First-principles data

| Formula | Case | Functional | σ$_n$ at ε = 33.75% [GPa] | σ$_n$ at ε = 34.5% [GPa] | σ$_n$ at ε = 36% [GPa] | σ$_n$ at ε = 39% [GPa] | σ$_n$ at ε = 42% [GPa] |
|---|---|---|---|---|---|---|---|
| perfect fcc lattice of copper | tensile test along the (410) normal at 0 K with fixed in-plane lattice parameters and no shear, slip prevented by using the smallest cell, tension taken as positive | r2SCAN meta-GGA | 25.0 | 24.9 | 24.8 | 24.5 | 24.0 |